Calculated properties

Q: What does r2SCAN+rVV10 give for BaAu2Bi2 [P4/nmm, No. 129]?
A: The DOS at the Fermi level is 0.39 per eV per atom.

Task: estimate the r2SCAN+SOC result for SrRhAtO6 [P312, No. 149].
Answer: valence-band spin splitting 25 meV, valence-band linear Rashba/Dresselhaus spin-splitting coefficient 0.29 eV Å, CB spin splitting 13 meV and spin-splitting coefficient α for conduction electrons 0.13 eV Å

Q: What does r2SCAN give for Ca8Cr3N8 [C2/m, No. 12]?
A: The degree of spin polarisation at the Fermi energy is -99 %.

Task: estimate the r2SCAN result for BaMgAu2Ga2 [P-3m1, No. 164].
Answer: ρλ along the worst axis 222 ×10⁻¹⁶ Ω m²

Task: estimate the r2SCAN result for Sc2Cu2Si3 [Cmcm].
Answer: 11 component of the elastic stiffness tensor in Voigt notation 219 GPa, 12 component of the elastic stiffness tensor in Voigt notation 59.0 GPa, 13 component of the elastic stiffness tensor in Voigt notation 79.2 GPa, 22 component of the elastic stiffness tensor in Voigt notation 254 GPa, 23 component of the elastic stiffness tensor in Voigt notation 74.8 GPa and 33 component of the elastic stiffness tensor in Voigt notation 226 GPa

In the lab, HgTe (F-43m) shows a bulk modulus of 43 GPa (zincblende).
Q: What does r2SCAN+rVV10 give for HgTe [F-43m, No. 216]?
A: The bulk modulus is 43 GPa.

Q: What does r2SCAN give for NbNiRhIn [F-43m, No. 216]?
A: The Nb–Ni nearest-neighbor distance is 2.72 Å, the Nb–Rh nearest-neighbor distance is 2.72 Å and the Ni–In nearest-neighbor distance is 2.72 Å.

Q: What does r2SCAN give for Hf3Pt12In [P4/mmm, No. 123]?
A: The ρλ along the worst axis is 38.2 ×10⁻¹⁶ Ω m².

Task: estimate the r2SCAN+rVV10 result for Ba5Al2Se8 [Cmce, No. 64].
Answer: energy above the convex hull 0.0 meV atom⁻¹, E_coh 4.69 eV/atom and theoretical density 5.09 g/cm^3

Task: estimate the r2SCAN shifted to the HSE06 gap result for NaFeTiS3 [P21/m, No. 11].
Answer: index of refraction at 589 nm along a principal axis tilted 23° from a 2.47, refractive index along the b axis at 589 nm 3.91 and principal refractive index at 589 nm (axis inclined 43° to c) 3.99

Task: estimate the r2SCAN result for BaRh4B [P6/mmm].
Answer: magnetic moment per atom 0.15 μB/atom

Q: What does r2SCAN+rVV10 give for Ca2ScZrBi4 [P2/m, No. 10]?
A: The Zr–Bi nearest-neighbor distance is 3.00 Å, the Sc–Bi nearest-neighbor distance is 3.01 Å and the Ca–Bi nearest-neighbor distance is 3.20 Å.

Q: What does r2SCAN give for Ca3Hf2NbN6 [C2/m, No. 12]?
A: The Ca 3d partial density of states at the Fermi level per eV per Ca atom is 0.15, the Hf 5d partial density of states at the Fermi level per eV per Hf atom is 0.21, the Nb 4d partial density of states at the Fermi level per eV per Nb atom is 0.65 and the N 2p partial density of states at the Fermi level per eV per N atom is 0.066.

Task: estimate the r2SCAN+U result for BaMn2Fe4O11 [Cc, No. 9].
Answer: electron effective mass m* 5.80 mₑ

Task: estimate the r2SCAN+rVV10 result for Ba2Bi3 [Pnna, No. 52].
Answer: barium 5p occupation number per atom 6.0, occupied Ba 5p band center relative to the Fermi level -13.84 eV, bismuth 6s occupation number per atom 1.9, occupied Bi 6s band center relative to the Fermi level -10.47 eV, bismuth 6p occupation number per atom 4.0 and occupied Bi 6p band center relative to the Fermi level -1.95 eV

Task: estimate the r2SCAN result for ZrTa2 [P63/mmc, No. 194].
Answer: average net Bader charge per Zr atom 1.26 e and average net Bader charge per Ta atom -0.63 e